First-principles data

When one NH3 molecule in normal-density SiO2 continuous random network generated by bond switching (bottleneck site of one supercell, within a ring formed by 8 Si and 8 O atoms, centred 1.9 Å from the closest atom of the undistorted network, shortest contact N···Si = 2.04 Å) is calculated with PBE0-D3(BJ) on r2SCAN+rVV10 geometries (remark: not checked against measurements; the glass is a bond-switching model), the energy barrier for permeation from the gas phase to the highest saddle point on the most favourable path through the glass is 0.48 eV and the migration barrier from the lowest-energy site to the highest saddle point on the most favorable path through the glass is 1.45 eV.